crystal & space group & system & theory & remark & result \\
\hline
monoclinic MoTaS$_{2}$Se$_{2}$ & #10 & - & DFT-LDA & - & density of states within about 0.4 eV of the Fermi level 0.537 states/eV per atom \\
monoclinic Ni$_{5}$Ta$_{2}$ & #15 & V$_{\mathrm{Ni}}^{×}$ (11-fold site), 28-atom cell & rVV10 & - & density of states within about 0.4 eV of the Fermi level 0.866 states/eV per atom \\
IrCuIn4 & P4/mmm & neutral Cu vacancy, 24-atom cell & r²SCAN+rVV10 & - & density of states within about 0.4 eV of the Fermi level 0.427 states/eV per atom \\
1T-NbS$_{2}$ & - & - & HSE12 & - & density of states within about 0.4 eV of the Fermi level 0.403 states/eV per atom \\
cubic Rh$_{3}$CaO$_{4}$ & #223 & V$_{\mathrm{Rh}}^{×}$, 32-atom cell & HSE06 hybrid DFT & doubtful: the average over energy may be far from the value at the Fermi level itself, and can even change the other way & density of states within about 0.4 eV of the Fermi level 0.430 states/eV per atom \\
monoclinic Sn$_{5}$Te$_{6}$ & #12 & I$_{\mathrm{Te}}$ (site 1 of 2), 1 in 18 & HSE06 hybrid DFT & - & density of states within about 0.4 eV of the Fermi level 0.405 states/eV per atom \\
orthorhombic AgPtMo$_{5}$Nb & #25 & V$_{\mathrm{Mo}}^{×}$ (site 3 of 3), 32-atom cell & r²SCAN+rVV10+SOC & - & density of states within about 0.4 eV of the Fermi level 0.913 states/eV per atom \\
orthorhombic SnTi$_{2}$ & #63 & In$_{\mathrm{Sn}}$, 1 in 12 & HSE03 & - & density of states within about 0.4 eV of the Fermi level 0.853 states/eV per atom \\
CaNiRuGe2 & I-4m2 & - & optPBE-vdW & - & density of states within about 0.4 eV of the Fermi level 0.447 states/eV per atom \\
trigonal CuMnLi$_{14}$O$_{9}$ & #143 & - & N12 & - & density of states within about 0.4 eV of the Fermi level 0.408 states/eV per atom; spin polarisation near the Fermi level 20.08 %; largest spin moment on one atom 3.634 μB \\
tetragonal Pt$_{5}$V$_{4}$Nb & #123 & Au$_{\mathrm{Pt}}$ (site 3 of 3), 20% Au & HISS & - & density of states within about 0.4 eV of the Fermi level 0.452 states/eV per atom \\
orthorhombic AgAuRhY & #47 & Pt$_{\mathrm{Au}}$, 1 in 8 & mTASK & doubtful & density of states within about 0.4 eV of the Fermi level 0.128 states/eV per atom \\